DFT results

* tetragonal intermetallic MgLaCuGa2 (100) (I-4m2), thickness t = 4.3 Å: HSE06 density of states within about 0.2 eV of the Fermi level 0.645 states/eV per atom
* trigonal ordered In0.5Ga0.5P0.75As0.25 (11-20) (P3m1), thickness t = 4.0 Å: HSE06 mean distance to the nearest neighbour 2.381 Å, distance between the film's outermost nuclei 2.850 Å, shortest distance between two atoms 2.290 Å
* trigonal mercury bismuth arsenide (HgBiAs) (P3m1), (11-20) facet, thickness t = 4.1 Å: HISS+SOC theoretical smallest direct gap 0.772 eV
* trigonal rubidium sodium rhodium chloride (Rb2NaRhCl6) (P-3m1), (10-10) facet, thickness t = 18.0 Å: r2SCAN theoretical smallest direct gap 2.139 eV
* rhombohedral palladium telluride (Pd3Te2) (R32), neutral Pd-on-Te antisite defect, calculated in a cell of 35 atoms: TM density of states within about 0.4 eV of the Fermi level 0.510 states/eV per atom
* orthorhombic rubidium potassium gold arsenide (RbKAuAs) (Ama2), (110) facet, thickness t = 4.9 Å: PBEsol surface energy 0.4 J/m²
* orthorhombic Cu2Se2SnTe2Zn (Fmm2), Cd at the Cu position, site fraction 1/8: r2SCAN lattice constant a 8.461 Å, lattice constant b 8.461 Å, lattice constant c 11.87 Å, mean distance from the doped site to its 4 nearest neighbours 2.726 Å, change in volume per atom 2.817 %
* hexagonal platinum arsenide (PtAs) (P6_3/mmc), (10-10) facet, thickness t = 6.7 Å: EV93 density of states within about 0.2 eV of the Fermi level 0.632 states/eV per atom
* La12Ag2AuZn6Al3 (C2/m): r²SCAN+SOC (remark: doubtful: it includes the strain energy of another functional's geometry) formation energy -0.4 eV per atom
* Rh2CoAl (Fm-3m): PBEsol+SOC magnetic moment 0.7 μB per atom
* Ba2OsHO6 (Cm), neutral O vacancy (site 5 of 5), 30-atom cell: r2SCAN (remark: not the ground state) net spin moment of the cell 5 μB, largest spin moment on one atom 0.839 μB
* Rh2PtNi (P4/mmm), Ir substituting for Pt, 1 in 8: MACE-MPA-0 (machine-learned potential) substitution energy 0.1 eV
* tetragonal O3W (P4/ncc), Co at the W position, site fraction 1/8: r²SCAN+rVV10 net spin moment of the cell 3 μB, largest spin moment on one atom 0.970 μB
* monoclinic PtS3SeTi (Cm), neutral Pt vacancy, 36-atom supercell, referenced to the pure elements: PET-OMat-S (machine-learned potential) (remark: doubtful: it includes the strain energy of another functional's geometry) formation energy 2.8 eV
* CdAl2SnO6 (R3): r2SCAN lattice constant a 5.141 Å, lattice constant c 13.44 Å
* tetragonal GeS2 (I-42d), Be at the Ge position, site fraction 1/10: AM05 (remark: doubtful: it includes the strain energy of another functional's geometry) substitution energy 1.5 eV